Simulation summary

| compound | symmetry | case | method | result |
|---|---|---|---|---|
| trigonal BaBe2WN4 | P31c, trigonal | - | TASK | calculated difference between the minimum direct gap and the fundamental gap with the TASK functional 0.60 eV |
| V2W3O14 | R-3m | - | r2SCAN+rVV10 | mass density 5.63 g/cm^3; formation energy with respect to competing phases 110 meV per atom; cohesive energy 6.23 eV atom⁻¹ |
| orthorhombic MnFe6Si | Cmmm, orthorhombic | - | r2SCAN | bulk elastic modulus 163 GPa |
| tetragonal La2ThTa2N6 | I4/mmm, tetragonal | - | r2SCAN | bulk elastic modulus 194 GPa |
| tetragonal PbLa2Sb2Te3 | P4/nmm, tetragonal | (001) surface, slab: large | the study of adsorption in BEEF-vdW (on RPBE's structures) | BEEF-vdW ensemble spread of the O* binding energy 0.43 eV |
| tetragonal Cu2NiSi | P4/nmm, tetragonal | (112) surface, no spin | r2SCAN | surface energy σ 1.32 J/m² |
| trigonal Nb5WOs2 | P3121, trigonal | - | r2SCAN | mass density 12.73 g/cm^3; formation energy with respect to competing phases -2 meV per atom; cohesive energy 7.31 eV atom⁻¹; total DOS at the Fermi energy 0.46 per eV per atom |
| Sr3Bi2O | Cmcm | - | HSE06 with spin-orbit coupling | HSE06 band gap reduction due to spin-orbit coupling 0.00 eV |
| orthorhombic Cu4Si | Cmcm, orthorhombic | - | r2SCAN | magnetization M 0.00 μB per atom |
| Rb2BeSiO4 | F-43m | Ba on Rb's site | the study of a defect (r2SCAN, against HSE06's band edges, with one trapped carrier's self-interaction removed) | energy of formation of the defect with the Fermi energy at the gap centre, in the growth limit that favours it 0.45 eV |
| orthorhombic CuTiRuO6 | Pna21, orthorhombic | - | r2SCAN | heat of formation -1.65 eV atom⁻¹ |
| Ag3Nb4O12 | P-1 | - | r2SCAN | mass density 5.89 g/cm^3; formation energy with respect to competing phases 37 meV per atom; cohesive energy 5.75 eV atom⁻¹ |